Calculated properties

Mg2SnSiAs4 (space group I-4, No. 82), H in an interstitial position by r2SCAN+rVV10 with HSE06 band edges (remark: further charges may be stable) -> charge-state transition level (1-/1+) referenced to the VBM 1.09 eV, charge-state transition level (1-/1+) under the CBM 0.80 eV
sinoite (disilicon dinitride oxide), B dopant on a Si site adjacent to a P dopant on a Si site by DFT-HSE06 (remark: some electrons of B_Si–P_Si(-4) may be the host's own; B_Si–P_Si(-4) may not be converged; the host may rearrange around B_Si–P_Si(-4)) -> charge-state transition level (4-/2-) referenced to the VBM 6.53 eV, charge-state transition level (4-/2-) under the CBM 0.08 eV
Rb2Ag4S3 (space group C2/m, No. 12), Rb interstitial by r2SCAN with HSE06 band edges -> charge-state transition level (0/1+) referenced to the VBM 0.92 eV, charge-state transition level (0/1+) under the CBM 0.02 eV
β-tellurium trioxide, O vacancy by DFT-HSE06 -> charge-state transition level (2-/1-) referenced to the VBM 2.77 eV, charge-state transition level (2-/1-) under the CBM 0.16 eV
alpha-hafnium tungstate, Al dopant on a Hf site by DFT-HSE06 (remark: further charges may be stable) -> charge-state transition level (1-/0) referenced to the VBM 1.31 eV, charge-state transition level (1-/0) under the CBM 4.13 eV
MoO3 (space group Pna21), V on Mo's site by DD-RSH-CAM -> charge-state transition level (2+/3+) referenced to the VBM 0.16 eV, charge-state transition level (2+/3+) under the CBM 3.75 eV
β-lithium orthotantalate, F dopant on an O site, 8f lattice site located at 0.2, 0.12, 0.37 by r2SCAN with HSE06 band edges (remark: further charges may be stable) -> charge-state transition level (0/1+) referenced to the VBM 4.50 eV, charge-state transition level (0/1+) under the CBM 1.71 eV
BeSiAsP (space group I2_12_12_1, No. 24), Be vacancy by DFT-HSE06 (remark: further charges may be stable) -> charge-state transition level (0/2+) referenced to the VBM 0.01 eV, charge-state transition level (0/2+) under the CBM 1.52 eV, charge-state transition level (1-/0) referenced to the VBM 0.58 eV, charge-state transition level (1-/0) under the CBM 0.95 eV, charge-state transition level (2-/1-) referenced to the VBM 0.94 eV, charge-state transition level (2-/1-) under the CBM 0.59 eV
indium monoxide (space group I4/mmm, No. 139), C dopant on an O site by DD-RSH-CAM -> charge-state transition level (3+/4+) referenced to the VBM 0.48 eV, charge-state transition level (3+/4+) under the CBM 1.86 eV, charge-state transition level (2+/3+) referenced to the VBM 0.53 eV, charge-state transition level (2+/3+) under the CBM 1.81 eV, charge-state transition level (1-/2+) referenced to the VBM 1.66 eV, charge-state transition level (1-/2+) under the CBM 0.68 eV
CuAu-ordered In0.5Al0.5As, Si dopant on an Al site by DFT-HSE06 -> charge-state transition level (0/1+) referenced to the VBM 1.53 eV, charge-state transition level (0/1+) under the CBM 0.00 eV
LiSi2N3 (space group Cmc2_1, No. 36), P dopant on a Si site by DD-RSH-CAM -> charge-state transition level (1-/1+) referenced to the VBM 5.39 eV, charge-state transition level (1-/1+) under the CBM 2.27 eV, charge-state transition level (3-/1-) referenced to the VBM 6.33 eV, charge-state transition level (3-/1-) under the CBM 1.33 eV
Be2Sn2As3P (space group C2), C on As's site, site 4c at 0.25 0.74 0.7 by r2SCAN with HSE06 band edges -> charge-state transition level (1-/0) referenced to the VBM 0.03 eV, charge-state transition level (1-/0) under the CBM 1.33 eV
cubic yttrium oxide (space group Ia-3, No. 206), Al dopant on an Y site adjacent to a Si dopant on an Y site by DFT-r2SCAN (remark: some electrons of Al_Y–Si_Y(-2) may be the host's own) -> charge-state transition level (2-/1-) referenced to the VBM 4.60 eV
CaMg2As2 (space group P-3m1, No. 164), Li dopant on a Mg site by DFT-HSE06 -> charge-state transition level (1-/0) referenced to the VBM 0.03 eV, charge-state transition level (1-/0) under the CBM 1.88 eV
CaAcAgTe3 (space group P2_1/m, No. 11), Ca vacancy by r2SCAN+rVV10 with HSE06 band edges -> charge-state transition level (2-/1-) referenced to the VBM 0.48 eV, charge-state transition level (2-/1-) under the CBM 1.00 eV
LaZnPO (space group P4/nmm, No. 129), O on the P site by DFT-HSE06 -> charge-state transition level (1-/1+) referenced to the VBM 1.19 eV, charge-state transition level (1-/1+) under the CBM 0.25 eV